DFT results

HSE06 gives triclinic Ba4Hg5I2O8 in P-1 a calculated band gap E_g of 2.82 eV.
r2SCAN predicts that cubic strontium osmium oxide (Sr2Os2O7) in Fd-3m has a calculated band gap E_g of 0.14 eV.
r2SCAN predicts that rhombohedral aluminum hydroxide (Al(OH)3) in R3c has a calculated band gap E_g of 6.23 eV.
HSE06 predicts that Ag2HfTe3 in C2/m has a calculated band gap E_g of 1.05 eV.
HSE06 predicts that rhombohedral CNNa3O in R3m has a calculated band gap E_g of 4.48 eV.
r2SCAN gives tetragonal sodium magnesium tin sulfide (Na2MgSnS4) in I-42m a calculated band gap E_g of 2.20 eV.
HSE06 predicts that K3AlH6 in P21/c has a calculated band gap E_g of 4.04 eV.
r2SCAN predicts that cubic AlNaO4Si in P213 has a calculated band gap E_g of 5.18 eV.
HSE06 gives monoclinic CsO2Sb in C2/c a calculated band gap E_g of 3.42 eV.
G0W0 with spin-orbit coupling predicts that hexagonal MgO6Ra2Te in P63mc has a calculated band gap E_g of 5.18 eV.
HSE06 predicts that monoclinic yttrium bismuth telluride (YBiTe3) in P21/m has a calculated band gap E_g of 1.48 eV.
HSE06 gives tetragonal sodium copper zinc telluride (NaCuZnTe2) in I-4m2 a calculated band gap E_g of 1.47 eV.
HSE06+D3 predicts that orthorhombic BeFI in Cmc21 has a calculated band gap E_g of 5.81 eV.
r2SCAN+U gives tetragonal cobalt chromium fluoride (CoCrF6) in I4/m a calculated band gap E_g of 1.12 eV.
HSE06 gives monoclinic AsCoCrO5 in C2/c a calculated band gap E_g of 3.66 eV.
HSE06 predicts that double perovskite F6InK2Li has a calculated band gap E_g of 7.87 eV.